At the rev-vdW-DF2 level, SnGeSe2 in Cmc21 shows a longest distance from Se to its first shell of neighbours of 3.342 Å. At the PET-OMat-S (machine-learned potential) level, B4P2AsSb in R3m, rhombohedral shows a lowest optical phonon at the zone centre (negative if imaginary) of 94.37 cm⁻¹.